Calculations on Ca2GeO6Si in R-3m, no. 166 ((2,2) superlattice) with PBEsol yield an electron effective mass m* of 0.30 m₀.
With HSE06, we obtain for NaSbSr in F-43m, no. 216 an electron effective mass m* of 0.19 m₀.
With HSE06, we obtain for AgAuAl2S4 in P3m1 (2 + 2 superlattice) an electron effective mass m* of 0.45 m₀.
With HSE06, we obtain for InBr (indium(I) bromide) in Fm-3m, no. 225 an electron effective mass m* of 0.29 m₀.
With HSE06, we obtain for Na2SiO3 (sodium metasilicate) in Cmc21, no. 36 an electron effective mass m* of 0.47 m₀.
With HSE06, we obtain for K2AlRhSeS3 in Cm (1 + 1 superlattice) an electron effective mass m* of 0.52 m₀.
With PBEsol, we obtain for BiCs2S4Sb in R3m, no. 160 ((2,2) superlattice) an electron effective mass m* of 0.25 m₀.
With MS2, we obtain for S2Se2SrY2 in P2/m, no. 10 ((1,1) superlattice) an electron effective mass m* of 0.45 m₀.
Calculations on InSH in Pm with HSE06+D3 yield an electron effective mass m* of 0.32 m₀.
Calculations on AlGaSSeTe in Cc, no. 9 ((1,1) superlattice) with PBEsol (remark: doubtful) yield an electron effective mass m* of 0.54 m₀.
With HSE06, we obtain for Ge2N4OSSi2 in Cm, no. 8 ((2,2) superlattice) an electron effective mass m* of 0.39 m₀.
With optB88-vdW+U+SOC, we obtain for zircon gadolinium vanadate an electron effective mass m* of 1.17 m₀.